DFT results

Compound	Symmetry	Case	Functional	Remark	Result
Rb4Li4SeSTe2	I4mm, no. 107	-	vdW-DF-cx	-	mixing enthalpy with respect to P4mm Rb<sub>2</sub>Li<sub>2</sub>SeTe and P4mm Rb<sub>2</sub>Li<sub>2</sub>STe -0.053 meV/atom
(0001) TaZn<sub>3</sub> surface	P6<sub>3</sub>/mmc	11.1 Å slab	HSE06 hybrid DFT	-	density of states within about 0.2 eV of the Fermi energy 0.321 states/eV per atom
(100) SrAgTeF surface	P4/nmm	4.3 Å slab	DFT (PBEsol)	-	ionisation energy 3.91 eV
Ti<sub>3</sub>RhPt<sub>2</sub>	P4/mmm	-	HSE06 hybrid DFT	-	density of states within about 0.4 eV of the Fermi energy 0.759 states/eV per atom
GeBi2Te4	R-3m	Co substituting for Bi, 1 in 8	PBEsol+DMFT	-	largest long-lived d-shell local moment in the paramagnetic state 0.116 Bohr magnetons; highest instantaneous on-site magnetic moment of the d electrons 1.323 Bohr magnetons
MgHgZn<sub>2</sub>Te<sub>4</sub>	I-4	-	vdW-DF2	-	theoretical E<sub>g</sub> 0.68 eV
(001) Ni<sub>5</sub>Cu<sub>4</sub> surface	I4/mmm	7.0 Å slab	DFT (PBEsol)	-	density of states within about 0.2 eV of the Fermi energy 1.250 states/eV per atom; spin polarization ratio near the Fermi energy -64.53 %; largest local spin magnetic moment μ<sub>spin</sub> 0.594 Bohr magnetons
Ti<sub>2</sub>HfIr<sub>2</sub>CoGa<sub>2</sub>	P-4m2	-	DFT (PBEsol)	-	volume per atom 14.6 Å³ per atom
CaTlTeI	R3m	2D sheet, 1 monolayer	SCAN+rVV10	-	cleavage energy 0.30 J m-2
Ti<sub>6</sub>ZnBi	Pm-3	neutral antisite bismuth on the zinc sublattice (Bi<sub>Zn</sub>), 32 atoms/cell	optPBE-vdW	-	density of states within about 0.4 eV of the Fermi energy 1.458 states/eV per atom
Mo5Sn	Cmmm	-	r2SCAN meta-GGA	-	volume per atom 16.4 Å³ per atom
Al<sub>4</sub>P<sub>2</sub>AsSb	I-4	neutral vacancy on the phosphorus sublattice (V<sub>P</sub>) (site 1 of 2), 40-atom supercell, referenced to the pure elements	PET-OMat-S+D3(BJ) (machine-learned potential)	-	E<sub>f</sub> 3.01 eV
YSc<sub>2</sub>Zn	P4/mmm	-	OFR2	-	density of states within about 0.4 eV of the Fermi energy 1.241 states/eV per atom
VRu<sub>3</sub>Te<sub>6</sub>	R-3	-	PET-OMat-S (machine-learned potential)	-	shear modulus (VRH average) 42.75 GPa; Young's modulus E in the Hill approximation 108.5 GPa; elastic stiffness coefficient c<sub>11</sub> 135.1 GPa; elastic stiffness coefficient c<sub>12</sub> 50.64 GPa; elastic stiffness coefficient c<sub>13</sub> 58.27 GPa; elastic stiffness coefficient c<sub>33</sub> 103.4 GPa
Y<sub>8</sub>As<sub>4</sub>PSe<sub>3</sub>	R-3m	neutral oxygen at an interstitial site (O<sub>i</sub>), 32 atoms/cell	HISS	-	density of states within about 0.4 eV of the Fermi energy 0.193 states/eV per atom
Au<sub>4</sub>In	C2/m	neutral vacancy on the indium sublattice (V<sub>In</sub>), 30 atoms/cell	r2SCAN meta-GGA	-	mean outward relaxation of the nearest neighbours around the defect -0.064 Å; largest atomic shift in the host crystal 0.099 Å
ordered Sn<sub>0.4</sub>Si<sub>0.6</sub>	I-4m2	neutral antisite tin on the silicon sublattice (Sn<sub>Si</sub>) (site 1 of 3), in the silicon-rich limit, using a cell of 30 atoms	SOGGA11	doubtful: it includes the strain energy of another functional's geometry	E<sub>f</sub> -0.42 eV
Sc2RhIn8	P4/mmm	-	r2SCAN meta-GGA	-	density of states within about 0.4 eV of the Fermi energy 0.367 states/eV per atom
(100) Co<sub>2</sub>PtNi<sub>8</sub> surface	C2/m	18.4 Å slab	HSEsol	-	E<sub>vac</sub> − E<sub>F</sub> 4.11 eV
(010) orthorhombic Cu<sub>2</sub>GeSe<sub>3</sub> surface	Imm2	17.5 Å slab	DFT-LDA	-	density of states within about 0.2 eV of the Fermi energy 0.138 states/eV per atom
MgZn<sub>2</sub>S<sub>3</sub>	P31m	neutral vacancy on the sulfur sublattice (V<sub>S</sub>) (next to 1 Mg and 3 Zn), 36-atom supercell, referenced to the pure elements	HSE06 hybrid DFT	doubtful: it includes the strain energy of another functional's geometry	E<sub>f</sub> 4.03 eV
Sc<sub>4</sub>Cu<sub>5</sub>Ag	Amm2	-	r2SCAN meta-GGA	-	theoretical E<sub>g</sub> 0.00 eV
GdPd<sub>2</sub>Si<sub>3</sub>	P6/mmm	-	r2SCAN meta-GGA	-	bulk modulus K 136 GPa
HfZr<sub>3</sub>V<sub>3</sub>N<sub>7</sub>	R3m	-	PET-OMAD-S (machine-learned potential)	-	shear modulus (VRH average) 134.2 GPa; Young's modulus E in the Hill approximation 342.9 GPa; elastic stiffness coefficient c<sub>11</sub> 417.1 GPa; elastic stiffness coefficient c<sub>12</sub> 167.9 GPa; elastic stiffness coefficient c<sub>13</sub> 188.3 GPa; elastic stiffness coefficient c<sub>33</sub> 391.6 GPa